DFT-PBEsol predicts that a sheet of CrFeBr6 (-0.8% biaxial strain in its plane) (remark: not the ground state) has a CBM depth below vacuum of 6.12 eV. DFT-PBE gives an atomically thin sheet of BiSb$_{5}$Te$_{9}$ a CBM depth below vacuum of 4.40 eV. DFT-r2SCAN predicts that a sheet of Ti2S3Se (+2% uniaxial strain along a shortest lattice vector) has a CBM depth below vacuum of 5.86 eV. WC gives a sheet of PbS a CBM depth below vacuum of 2.92 eV. DFT-PBEsol gives a sheet of MoO3 a CBM depth below vacuum of 6.65 eV. PBEsol+D3(BJ) gives an atomically thin sheet of AlSe (aluminium monoselenide) a CBM depth below vacuum of 3.54 eV. PBE0@PBE predicts that an atomically thin sheet of lead zinc selenide (PbZnSe$_{2}$) (biaxially strained in plane by +4.5%) (remark: doubtful) has a CBM depth below vacuum of 5.28 eV. PW91 gives a sheet of Mo3Se5S (-0.75% biaxial strain in its plane) (remark: doubtful) a CBM depth below vacuum of 3.98 eV. DFT-HSE06 gives a sheet of Ti2Se3S (+1.5% biaxial strain in its plane) a CBM depth below vacuum of 5.38 eV. DFT-PBE predicts that an atomically thin sheet of In$_{2}$Ga$_{2}$SSe$_{3}$ (remark: doubtful) has a CBM depth below vacuum of 4.56 eV. DFT-r2SCAN predicts that a sheet of SnSSe (remark: doubtful) has a CBM depth below vacuum of 5.31 eV. WC predicts that an atomically thin sheet of ordered MoSe$_{0.5}$Te$_{1.5}$ (-1% uniaxial strain along the shortest lattice vector) (remark: doubtful) has a CBM depth below vacuum of 3.94 eV. DFT-PBE predicts that a sheet of WSe2 has a CBM depth below vacuum of 3.51 eV. PBE+rVV10L gives an atomically thin sheet of Bi$_{2}$Te$_{2}$Se (biaxially strained in plane by -0.75%) a CBM depth below vacuum of 4.47 eV. HSE06@PBE predicts that an atomically thin sheet of PbPS$_{3}$ has a CBM depth below vacuum of 3.59 eV. DFT-PBEsol gives an atomically thin sheet of BiSb$_{5}$Se$_{3}$Te$_{6}$ (+0.75% uniaxial strain along the shortest lattice vector) a CBM depth below vacuum of 4.47 eV. DFT-PBE gives a sheet of ScSbSeTe2 (remark: doubtful) a CBM depth below vacuum of 4.72 eV. r2SCAN+D3(BJ) gives an atomically thin sheet of Bi$_{4}$Sb$_{2}$Te$_{9}$ (biaxially strained in plane by +1%) (remark: doubtful) a CBM depth below vacuum of 4.41 eV. DFT-HSE06 predicts that an atomically thin sheet of niobium rhenium sulfide (NbReS$_{4}$) (remark: doubtful) has a CBM depth below vacuum of 4.28 eV. MS2 predicts that a sheet of InGaS2 (+3% uniaxial strain in its plane, at right angles to a shortest lattice vector) (remark: doubtful) has a CBM depth below vacuum of 4.18 eV. PBE0@PBE predicts that an atomically thin sheet of AgBP$_{2}$S$_{6}$ has a CBM depth below vacuum of 3.79 eV. DFT-PBE gives an atomically thin sheet of ordered W$_{0.25}$Mo$_{0.75}$O$_{3}$ (remark: doubtful) a CBM depth below vacuum of 7.07 eV. rSCAN predicts that an atomically thin sheet of WMoSeS$_{2}$Te (+0.8% uniaxial strain along the shortest lattice vector) (remark: doubtful) has a CBM depth below vacuum of 4.60 eV. MS2 predicts that an atomically thin sheet of ZrS$_{2}$ (zirconium(IV) sulfide) has a CBM depth below vacuum of 5.23 eV. DFT-PBE predicts that an atomically thin sheet of ZnO (zinc(II) oxide) has a CBM depth below vacuum of 3.61 eV. DFT-PBE gives a sheet of HfZrP2Br2 (remark: doubtful) a CBM depth below vacuum of 4.58 eV. DFT-PBE predicts that an atomically thin sheet of ordered Ge$_{0.5}$Sn$_{0.5}$S$_{2}$ (lattice parameters set to GeSnSe$_{4}$ values) has a CBM depth below vacuum of 5.85 eV. optB86b-vdW predicts that a sheet of HfSn3Se6S2 has a CBM depth below vacuum of 5.91 eV. DFT-PBE gives a sheet of Si4Ge2As3P3 (remark: doubtful) a CBM depth below vacuum of 3.82 eV. HSE06@PBE gives an atomically thin sheet of ordered InSe$_{0.75}$S$_{0.25}$ (biaxially strained in plane by +0.8%) (remark: doubtful) a CBM depth below vacuum of 4.25 eV. DFT-HSE06 predicts that a sheet of VOCl (+2% biaxial strain in its plane) (remark: doubtful: this k-mesh is coarse for a metal) has a CBM depth below vacuum of 4.76 eV. DFT-PBE gives an atomically thin sheet of WS$_{2}$ (tungsten disulphide) a CBM depth below vacuum of 3.87 eV.